{"compound": "atomic Ir adsorbed on Ir(111) precovered with 3.9 N per nm²", "system": "1.03 nm² cell", "method": "rev-vdW-DF2", "shortest bond from adsorbate Ir to surface Ir [Å]": 2.57}